Simulation summary

According to LDA, Al3PAsSb (P3m1) has a V/N of 23.4 Å³/atom.
According to r2SCAN, Cd2 Mg1 S1 Te3 Zn1 (Amm2) (remark: without LO-TO splitting) has an ω_max(Γ) of 287 cm-1.
At the PBEsol level, Rh2 Ti1 (Cmmm) (+1% biaxial strain parallel to (001), zero out-of-plane strain) shows a density of states within about 0.2 eV of the Fermi energy of 0.706 states/eV per atom, a strain energy per atom of 4.580 meV/atom and an average in-plane stress (tensile positive) of 5.030 GPa.
At the LDA level, Al3 Co4 In3 Mn2 (I4/mmm) (remark: doubtful: it includes the strain energy of another functional's geometry) shows an E_f of -0.05 eV/atom.
At the TM level, Zr2PdN (R-3m) shows a density of states within about 0.2 eV of the Fermi energy of 0.691 states/eV per atom and an average electron speed at the Fermi level of 3.160 10⁵ m/s.
According to PBEsol+D3(BJ), Cd1 Lu1 O1 P1 (R-3m) has a conduction-band effective mass of 0.24 m₀.
According to HSE06, Ga3 N2 P1 (I-4m2) has an E_f of -0.32 eV/atom.
At the PBEsol level, Al1 Ga1 Mg1 S2 Se1 Te1 (P1) (+1.6% biaxial strain parallel to (001), zero out-of-plane strain) shows a strain energy per atom of 3.174 meV/atom and an average in-plane stress (tensile positive) of 1.232 GPa.